Computed values

At the LDA level, InGa5Sb3BiAs2 (space group Pm, no. 6) (remark: doubtful: it includes the strain energy of another functional's geometry) shows a formation energy referenced to the Pmm2 phases of InGa5Sb3As3 and InGa5Sb3Bi3 of 5.976 meV/atom.